Calculations on interstitial O in amorphous InGaZnO4 (cooled at 3 K/ps) (at a site where it rests at charge 0 as a peroxide ion, with O bonded to Ga at 2.04 Å, Zn at 2.13 Å, In at 2.27 Å, and O bonded to In at 2.16 Å, In at 2.20 Å) with HISS (remark: a learned potential made the glass; not checked against measurements, and a related check on crystals missed; one site in one model; includes a lasting rearrangement of the glass) yield a (0/2−) defect level below the bottom of the conduction band of 1.14 eV and a (0/2−) defect level above the top of the valence band of 2.26 eV. With transition-state theory on optB88-vdW//r²SCAN+rVV10, we obtain for tricarbonyl(trimethylenemethane)ruthenium adsorbed on a full inhibitor layer of (dimethylamino)trimethylsilane (bound by SiMe3(NMe2) + H* → SiC3H9* + C2H7N; 2.8 per nm²) on amorphous SiO2 with 4.1 OH per 100 Å² of surface (1.45 nm² cell, gas at 10 Pa) (remark: not checked against measurements; one patch of a glass that a learned potential made; the slab has a lower form; with estimated vibrations) a log10 θ_mol,eq (fractional, non-reactive) at 250 °C of -7.5.